Computed values

Calculations on NH3-assisted hydrolysis of the Si–O bond in the SiO2 cluster model SiF3-OSiH3 in aqueous solution (associative pathway, 3 additional explicit waters, etchant concentration 1 mol/L) with ωB97M-V/C-PCM//B3LYP-D4 (remark: this method missed its lab check; the change with temperature is unreliable) yield a common logarithm of the transition-state theory (TST) rate per bond per second in 1 molar etchant at 80 °C of 2.3. With DLPNO-CCSD(T)/CBS//B3LYP-D4 plus ωB97M-V/SMD solvation, we obtain for the aqueous cleavage of the Si-O bond of SiH2(SiH3)-OH (a cluster model of silicon) by F⁻ (associative pathway, 3 additional explicit waters, etchant concentration 1 mol/L) (remark: this method missed its lab check; the change with temperature is unreliable; rough, as its top isn't a saddle) a common logarithm of the transition-state theory (TST) rate per bond per second in 1 molar etchant at 80 °C of -1.1.